{"formula": "BaSrPd2P2", "sg": "#164", "case": "arsenic on the phosphorus site (As_P), 1 of 8 replaced", "xc": "DFT-LDA", "remark": "doubtful: it includes the strain energy of another functional's geometry", "substitution energy [eV]": 0.2}
{"formula": "CaHfIr", "sg": "#129", "case": "titanium on the hafnium site (Ti_Hf), 1 of 8 replaced", "xc": "HSE", "remark": "doubtful: it includes the strain energy of another functional's geometry", "substitution energy [eV]": 0.2}